DFT results

crystal  space group  case  theory  remark  surface energy per unit area [J/m^2]  experiment
BaLa2Te4  I-42d  (310) face  r²SCAN+rVV10  -  0.68  -
PtCuBe4  F-43m  (211) face  DFT-r2SCAN  -  2.29  -
LiCrSiO4  Pnma  (010) face  DFT-r2SCAN  may be polar  1.44  -
In7GeCAs7S32  P1  (010) surface  r²SCAN+rVV10  -  0.43  -
Tl3AsSe3  R3m  (31-42) face  r²SCAN+rVV10  -  0.34  -
Mg2HfO4  P4122  (110) face  r²SCAN+rVV10  may be polar  2.16  -
BaTbCuSeS2  Pnma  (213) face  DFT-r2SCAN  -  0.69  -
Ba16TiOsW6O40  Cm  (010) face  DFT-r2SCAN  -  1.28  -
TiO(SO4)  Pnma  (100) face  DFT-r2SCAN  -  0.48  -
BeSiAs2  Pna21  (100) surface  DFT-r2SCAN  -  0.90  -
Ag3BiCl6  R-3  (10-11) face  DFT-r2SCAN  -  0.18  -
MoSn16Ge15Si31As  P1  (010) surface  DFT-r2SCAN  may be polar  1.03  -
Nb5NiGe3  P63/mcm  (10-11) face  DFT-r2SCAN  -  2.18  -
V4Mn3Fe  Im-3m  (321) face  DFT-r2SCAN  -  2.51  -
Ca3Mo2O9  Pnma  (001) face  DFT-r2SCAN  -  0.39  -
Ca3TeSeS  Imm2  (010) face  r²SCAN+rVV10  -  0.49  -
BaAu4In4  P42/nmc  (001) face  DFT-r2SCAN  -  0.73  -
Ti2ON2  P1  (010) surface  DFT-r2SCAN  -  1.41  -
TiTe4  P4/mcc  (210) surface  r²SCAN+rVV10  -  0.38  -
LiMgSb  P63mc  (10-10) surface  r²SCAN+rVV10  -  0.59  -
Sr12GdBi11Cu12S36  Pm  (011) face  DFT-r2SCAN  -  0.40  -
AgTaO3  Pnma  (021) face  DFT-r2SCAN  perhaps lowered by a distortion  0.93  -
Mo3N2  P63/mmc  (20-23) face  DFT-r2SCAN  -  2.84  -
TiO2  C2/m  (001) face  DFT-r2SCAN  -  0.46  TiO2 (rutile, P42/mnm): mean surface energy = 2.2 J/m² (surface enthalpy)
ZnGeN2  I-42d  (116) surface  DFT-r2SCAN  may be polar  2.37  -
Ac2MgTiS6  P21/c  (010) face  r²SCAN+rVV10  -  0.76  -
RbHTe2O6F2  P1  (010) face  r²SCAN+rVV10  may be polar  0.77  -
ZrTaRu2  Fm-3m  (110) face  r²SCAN+rVV10  -  2.26  -
Cd2GaAlAs2S2  P21  (100) face  DFT-r2SCAN  -  0.37  -
Sc2Fe2RuAl  C2/m  (001) face  DFT-r2SCAN  -  2.00  -
SrMgCdP2  P21/m  (201) face  DFT-PBEsol  -  0.57  -
Rh3RuO6  R3  (01-15) face  DFT-r2SCAN  may be polar  1.66  -